Calculated properties

Ac2SbAs in R-3m
functional: r2SCAN+rVV10
volume: 35.8 A^3/atom

TlRhO₄H₂ in Pm
functional: r2SCAN+rVV10
volume: 10.6 A^3/atom

Al₂ZnRh in P6₃/mmc
functional: DFT (r2SCAN)
volume: 15.1 A^3/atom

Ba7Ga3 in P63mc
functional: r2SCAN+rVV10
volume: 45.9 A^3/atom

AgIrSm₂ in P2₁/m
functional: DFT (PBEsol)
volume: 23.5 A^3/atom

Cu₄NaO₅ in I4/m
functional: DFT (PBEsol)
volume: 9.5 A^3/atom

Ti₅C₄O₂ in P3̄m1
functional: DFT (r2SCAN)
volume: 10.6 A^3/atom

CrAs₂ (chromium diarsenide) in C2/m, without spin polarization
functional: DFT (r2SCAN)
volume: 15.1 A^3/atom